Computed values

We ran r2SCAN with HSE06 band edges on a Ni/AlGaN₂ (0001̄) stack (remark: this method failed its lab check) and found that its n-type barrier height is 2.25 eV and its p-type barrier height is 1.93 eV.